Q: What does PBEsol on r2SCAN+rVV10 geometries give for an unsupported 5-cation-layer slab model of the brookite TiO2 (111) surface (9.2 x 5.4 x 5.1 Å reference cell for hkl, uncovered surfaces) (remark: not checked against measurements; these methods wrongly put other TiO2 phases below rutile)?
A: The energy relative to bulk rutile (P42/mnm) is 164.2 meV per cation and the E_bulk(parent crystal) − E_bulk(rutile, P42/mnm) is -41.9 meV per cation.